At the WC level, Pt2CoIn (P4/mmm) shows a magnetic moment of 0.48 μB per atom.
At the BLYP level, MoCo5 (Cmmm) shows a magnetic moment of 0.61 μB per atom.
According to MN15-L, monoclinic TiMoS₃Se (Cm, monoclinic) (on the lattice of TiZrS3Se) has a magnetic moment of 0.33 μB per atom.
At the DFT-PBEsol level, MnFe7 (Fm-3m) (on the lattice of MnNi7) (remark: doubtful) shows a magnetic moment of 0.24 μB per atom.